Computed values

At the DFT (PBEsol) level, diffusion of fluorine along the Σ3 (111)[1-10] symmetrical tilt grain boundary in body-centered cubic molybdenum (remark: the same calculation in r2SCAN missed its lab check) shows a migration barrier of the interstitial F (along [1-10]) of 0.88 eV and a migration barrier of the interstitial F (along [11-2]) of 0.88 eV.